Simulation summary

ScP2 (P6/mmm); AM05; density of states within about 0.2 eV of the Fermi energy 0.479 states/eV per atom; mean magnitude of the group velocity on the Fermi surface 8.126 10⁵ m/s
ScNbC₂ (R-3m); AM05; density of states within about 0.2 eV of the Fermi energy 0.162 states/eV per atom; mean magnitude of the group velocity on the Fermi surface 5.359 10⁵ m/s